Calculated properties

## Y6MoO12 (R-3)
DFT (r2SCAN) results
volume: 13.5 Å³ per atom

## Sc2HfPt3 (Immm)
SOGGA11 results
volume: 19.0 Å³ per atom

## ordered FrBr0.75I0.25 (Cmmm)
DFT (r2SCAN) results
volume: 54.7 Å³ per atom

## CuMgNaSe4Sn (I-4)
vdW-DF-C09 results
volume: 27.1 Å³ per atom